First-principles data

Pt3Si4Zr2 [P2_1/c], neutral point defect Si_Pt (7-fold site), supercell of 36 atoms
functional: r²SCAN
average outward relaxation of the first-neighbor shell around the defect: -0.005 Å
largest displacement magnitude among host-lattice atoms: 0.182 Å

GaRhSb (110) surface [F-43m], 8.6 Å thin film
functional: EV93
D(E) averaged from about 0.2 eV below to about 0.2 eV above E_F: 0.498 states/eV per atom

In2O7V2 (110) surface [C2/m], 5.1 Å thin film
functional: r²SCAN
remark: doubtful
WF: 5.15 eV

Cu2GaZr (10-10) surface [P6_3/mmc], 10.8 Å thin film
functional: GGA-PBEsol
D(E) averaged from about 0.2 eV below to about 0.2 eV above E_F: 0.507 states/eV per atom

CoIn5 (100) surface [I4/mcm], 6.9 Å thin film
functional: WC
WF: 3.90 eV

S8TaZr3 [R-3m], point defect Bi_Ta, 1/4 substitution
functional: rVV10
D(E) averaged from about 0.4 eV below to about 0.4 eV above E_F: 0.275 states/eV per atom

AgSrTe3V (001) surface [P2_1/m], 9.4 Å thin film
functional: HISS
max. atomic spin moment m_s: 2.199 μ_B

CrIr [P4/mmm], (101) surface, 10.7 Å film
functional: vdW-DF
remark: doubtful
D(E) averaged from about 0.2 eV below to about 0.2 eV above E_F: 1.050 states/eV per atom
spin polarisation of the electronic states near the Fermi level: 3.51 %
max. atomic spin moment m_s: 1.393 μ_B